Simulation summary

crystal & space group & case & functional & result \\
\hline
Ru6NiCu2Al5 & P4mm & - & DFT (r2SCAN) & a-axis lattice constant 2.963 Å; length of lattice vector c 20.57 Å \\
corundum-type Ga2O3 & - & Ti_Ga defect, 1 in 16 & DFT (r2SCAN) & a-axis lattice constant 4.998 Å; length of lattice vector c 13.49 Å; average bond length at the dopant site (6 nearest neighbors) 2.039 Å; lattice volume change on a per-atom basis 0.910 % \\